| crystal | symmetry | functional | total magnetic moment per atom [μB per atom] | lab value |
|---|---|---|---|---|
| Ni3Fe | C2/m | LAK | 1.3 | Ni3Fe (Cu3Au type, Pm-3m): saturation moment per atom 1.2 μB (ordered, approximate) |